Formula, Symmetry, System, Theory, Remark, Result
Mg2ScZn intermetallic, "P4mm, #99", -, MS-PBEl, -, D(E) averaged from about 0.4 eV below to about 0.4 eV above EF 0.648 states/eV per atom
α-UO3, P-3m1, "neutral U vacancy, 36-atom cell", PBEsol, -, net magnetic moment of the simulation cell (spin only) 6 μB; largest single-site spin moment (m_max) 0.578 μB
Pt7Pd intermetallic, "Fm-3m, #225", "gold atom occupying a platinum lattice site (Au_Pt) (next to 12 Pt), 1 in 28", HSE06, -, D(E) averaged from about 0.4 eV below to about 0.4 eV above EF 1.206 states/eV per atom
Mo2SeTe3, -, "neutral molybdenum-on-selenium antisite (Mo_Se) in a sheet, 36-atom cell", PBEsol, -, D(E) averaged from about 0.4 eV below to about 0.4 eV above EF 0.373 states/eV per atom
Rb2TeSe2, "Cmc21, #36", -, MS0, -, hole effective mass (harmonic mean over directions) 1.279 mₑ
lanthanum platinum telluride La3PtTe2, "I4/mmm, #139", -, PBEsol, -, bulk modulus B0 63 GPa
lanthanum manganese gallium germanide La3MnGa3Ge2, "P-62m, #189", "(10-10) face, 6.2 Å film", HSE06, not the ground state; doubtful, workfunction 2.8 eV
ZnTeMoO6, P21212, -, HSE06+D3, -, calculated minimum direct energy gap 4.418 eV
HfCoNiIn, F-43m, -, HSEsol, -, net spin moment 0.5 μB per atom
Rh8Co intermetallic, "I4/mmm, #139", -, r2SCAN, not the ground state, net spin moment 0.2 μB per atom
IrIn2O6, P42/mnm, -, r2SCAN+D3(BJ), -, net spin moment 0.1 μB per atom
GaAl4B3P8, "Cm, #8", "neutral vacant phosphorus site (Va_P) (site 1 of 6), 32-atom cell", r2SCAN, doubtful: the result may have an error that comes from the set-up or the analysis, average outward displacement of the defect's nearest neighbors 0.431 Å